First-principles data

Formula; Functional; Energy relative to the initial configuration [eV]
Si: silicon with 3 B added and 4 Si removed, in charge state −2, structure c07990; PBEsol; -0.05
HfO2: polar orthorhombic HfO2 with 2 Si added, and 2 Hf and 1 O removed, in charge state +2, structure ab9f2a; PBEsol; -0.64